First-principles data

PBEsol predicts that FeCoGaGe (space group P4/mmm, tetragonal) (2 + 2 superlattice) has an average DOS within approximately ±0.4 eV of the Fermi level of 0.674 states/eV per atom, a spin polarisation near the Fermi level of 5.98 % and a largest on-site spin moment of 0.397 Bohr magnetons.
r²SCAN predicts that HfTiNb4 (space group C2/m) (2 + 2 superlattice) has an average volume per atom of 18.5 Å^3/atom.
PET-OMAD-S (machine-learned potential) predicts that In₂AlPBi₂ (space group I-4m2, tetragonal) has a heat of formation of 0.03 eV/atom.
EAM (force field) predicts that AgPtCu₂ (space group P2/m, monoclinic) (1 + 1 superlattice) has an average volume per atom of 13.6 Å^3/atom.
HSE06 gives a 2D form of CoSe (two layers, parallel, Se over Se) a work function Φ of 4.60 eV.
r²SCAN gives Sr2HgSn (space group P4/mmm) a heat of formation of -0.69 eV/atom.
PBEsol predicts that PdTeS (space group P212121) has an average volume per atom of 21.9 Å^3/atom.
HSE06 gives Ir₂Co₃Ni₃ (space group Pmm2, orthorhombic) (1 + 1 superlattice) (remark: doubtful: it includes the strain energy of another functional's geometry) a heat of formation of -0.12 eV/atom.
rVV10 predicts that a 2D form of SnZnS₂ has a computed smallest direct gap of 0.986 eV.
SevenNet-0 (machine-learned potential) gives Y₂NiRh (space group Pmmn, orthorhombic) (2 + 2 superlattice) an average volume per atom of 22.2 Å^3/atom.
HSEsol gives MgP₂ (space group I4₁22, tetragonal) a conduction-band effective mass of 0.21 m_0.
MACE-MPA-0 (machine-learned potential) predicts that Sr₆Sn₂O (space group P-3m1, trigonal) has a G_VRH of 18.88 GPa, an E_Hill of 46.64 GPa, an elastic stiffness constant C11 of 66.09 GPa, an elastic stiffness constant C12 of 18.76 GPa, an elastic stiffness constant C13 of 10.41 GPa and an elastic stiffness constant C33 of 55.20 GPa.
HSE06 gives UCuSn (space group P6₃/mmc, hexagonal) a computed band gap of 0.00 eV. Experiment gives UCuSn (P63/mmc) a band gap of 0 eV (CaIn2 type, a metal, no gap).
WC gives AgInSe₂ (space group Pmn2₁, orthorhombic) an average DOS within approximately ±0.4 eV of the Fermi level of 0.099 states/eV per atom.
r²SCAN gives NbWC2 (space group Pmm2) (1 + 1 superlattice) an average distance from Nb to its 6 nearest neighbors of 2.264 Å.
r2SCAN+rVV10 gives a 2D form of SnAt₂ a computed smallest direct gap of 2.294 eV.
mBEEF gives NbMoAs₂ (space group Imm2, orthorhombic) (1 + 1 superlattice) an average DOS within approximately ±0.4 eV of the Fermi level of 0.427 states/eV per atom.
r²SCAN gives Gd₄BiSbO₄ (space group Pmmn, orthorhombic) (2 + 2 superlattice) a compression modulus of 74 GPa.
LDA gives Zr₃Pt₂Ni (space group P2₁/m, monoclinic) (remark: doubtful: it includes the strain energy of another functional's geometry) a heat of formation of -0.88 eV/atom.
PBEsol predicts that MnCoN2 (space group P-4m2) (1 + 1 superlattice) has a heat of formation of -0.32 eV/atom.
LAK gives a 2D form of CrSCl (two layers, parallel, Cl over Cl) a magnetic moment per atom of 1.00 μB/atom.
PBEsol gives CaHfSb₂ (space group R-3m, rhombohedral) a heat of formation of -0.75 eV/atom.
MACE-MPA-0 (machine-learned potential) predicts that ZrScCu4Ag6 (space group Pmm2) (1 + 1 superlattice) has an average volume per atom of 16.7 Å^3/atom.
PBEsol predicts that Cr₃Sn (space group P6₃/mmc, hexagonal) has a heat of formation of 0.23 eV/atom.
LDA gives YCu₂Ni₂In (space group Imm2, orthorhombic) (1 + 1 superlattice) an average DOS within approximately ±0.4 eV of the Fermi level of 0.624 states/eV per atom.
HSE06 predicts that Sc3CuPt (space group P2/m) (1 + 1 superlattice) has an average volume per atom of 20.3 Å^3/atom.
r²SCAN gives EuAuAs (space group P63/mmc) an average DOS within approximately ±0.4 eV of the Fermi level of 1.639 states/eV per atom, a spin polarisation near the Fermi level of 96.21 % and a largest on-site spin moment of 6.520 Bohr magnetons.
EV93 predicts that MnCu₄ZnGa₂ (space group P4/mmm, tetragonal) has a magnetic moment per atom of 0.42 μB/atom.
BLYP predicts that HgGeBiSb (space group I2₁2₁2₁, orthorhombic) (1 + 1 superlattice) (remark: doubtful: it includes the strain energy of another functional's geometry) has a heat of formation of 0.10 eV/atom.
MACE-MPA-0 (machine-learned potential) predicts that Zr₄FeCo (space group I422, tetragonal) has a heat of formation of -0.20 eV/atom.
r²SCAN gives BaSrCaIn₂Sb₄ (space group P2₁/m, monoclinic) (2 + 2 superlattice) an average volume per atom of 33.5 Å^3/atom.
PBEsol predicts that Ca4Pt4ZnCd (space group Pmmn) (2 + 2 superlattice) has a heat of formation of -0.81 eV/atom.